Calculated properties

Formula, Symmetry, System, Functional, Remark, Result, experiment
Ga4PAsSb2, R3m, -, PET-OMAD-S (machine-learned potential), -, elastic stiffness constant C44 27.36 GPa, -
MgO, -, "(111) biaxial strain, ε∥ = +4.5%, ε⊥ = 0", PBE, -, static dielectric constant ε0 15.9, "unstrained MgO (NaCl type, Fm-3m): static permittivity = 10 (at 1 MHz)"
Rb₂Hf₂O₅, P4/mmm, -, optB88-vdW, -, cell volume per atom 16.6 Å³ per atom, -
La2YScO6, P3m1, -, PBE, -, calculated bandgap 3.15 eV, -
SnSiGe, Cm, +0.8% (100) biaxial strain, r²SCAN, -, energy difference ΔE with respect to the unstrained lattice 1.504 meV atom⁻¹; mean biaxial stress (tension positive) 1.170 GPa, -
BiVS4, P2/m, -, PBE+D3(BJ), -, highest spin moment of any atom 0.027 μB; spin polarization ratio near the Fermi energy 29.98 %, -
TiIr₃Al₈, Cmmm, -, PBEsol, -, cell volume per atom 17.5 Å³ per atom, -
orthorhombic CaCl2, Pnnm, -, PBEsol, doubtful: the cell may not be fully relaxed, calculated bandgap 5.27 eV, "band gap = 10.5 eV (single crystal, XPS and quantum yield)"
LaGdV₂O₆, P4/mmm, at 4 GPa, PBE+U, not the ground state; doubtful, density of electronic states g(E) within roughly 0.2 eV on either side of the Fermi level 0.618 states/eV per atom; spin polarization ratio near the Fermi energy 51.37 %, -
2H-CuAlO2, P63/mmc, "-4.5% uniaxial strain along [0001], other dimensions held", PBEsol, doubtful, longitudinal stress in uniaxial tension (+) or compression (−) -30.12 GPa, -
FeCo₂Ni, C2/m, -, MACE-MPA-0 (machine-learned potential), -, lowest optical phonon frequency at Γ (imaginary shown as negative) -73.80 cm^-1, -
TiV2NbO8, Cmm2, +4.5% shear strain between [001] and [100], SevenNet-0 (machine-learned potential), -, energy difference ΔE with respect to the unstrained lattice 1.981 meV atom⁻¹; τ 2.160 GPa, -